Computed values

* electron-impact fragmentation of SiHF2Cl gas into the cation SiF2Cl⁺ and the atomic anion H⁻: PBE0-D3(BJ)//ωB97X-D3(BJ) (remark: not checked against measurements) thermochemical onset at 0 K 12.00 eV
* transfer of one CH3CH(CH2)CH3 ligand from adsorbed Al(CH3CH(CH2)CH3)2Cl to the Al/Co-terminated CoAl(110) surface to leave adsorbed Al(CH3CH(CH2)CH3)Cl: RPBE//rev-vdW-DF2 (remark: no saddle, as the path falls straight to the products; the top lies below the separated reactants or products) ΔE_max of the proposed path vs. adsorbed reactant -0.02 eV, E_max(proposed path) − E(gas-phase reactant) -0.22 eV